{"compound": "tetragonal Ca5Ga", "space_group": "P4/mmm, #123", "method": "DFT (r2SCAN)", "interband ε2 at 0.5 eV": 98, "interband ε2 at 0.75 eV": 32, "interband ε2 at 1 eV": 15, "interband ε2 at 1.25 eV": 13, "interband ε2 at 1.5 eV": 10, "interband ε2 at 2 eV": 4.7}
{"compound": "hexagonal magnesium germanide (Mg2Ge)", "space_group": "P-62m, #189", "method": "DFT (r2SCAN)", "interband ε2 at 0.5 eV": 8.0, "interband ε2 at 0.75 eV": 2.4, "interband ε2 at 1 eV": 4.0, "interband ε2 at 1.25 eV": 8.3, "interband ε2 at 1.5 eV": 19, "interband ε2 at 2 eV": 29}
{"compound": "Mg2Ru2As", "space_group": "P4/mbm", "method": "DFT (r2SCAN)", "interband ε2 at 0.5 eV": 16, "interband ε2 at 0.75 eV": 20, "interband ε2 at 1 eV": 14, "interband ε2 at 1.25 eV": 13, "interband ε2 at 1.5 eV": 16, "interband ε2 at 2 eV": 19}
{"compound": "tetragonal LaRuSiN", "space_group": "P4/nmm, #129", "method": "DFT (r2SCAN)", "interband ε2 at 0.5 eV": 27, "interband ε2 at 0.75 eV": 46, "interband ε2 at 1 eV": 20, "interband ε2 at 1.25 eV": 11, "interband ε2 at 1.5 eV": 6.8, "interband ε2 at 2 eV": 8.7}